| Crystal | Case | Functional | HSE06+G0W0 band gap [eV] | Spin-conserving E_g^dir (G0W0/HSE06) [eV] | CBM spin splitting ΔE_CBM (G₀W₀/HSE06) [eV] | Exchange splitting of the valence band maximum from G0W0 on top of HSE06 [eV] |
|---|---|---|---|---|---|---|
| huebnerite manganese tungstate | start: HSE06 | G0W0@HSE06 | 3.98 | 4.09 | 0.00 | 0.00 |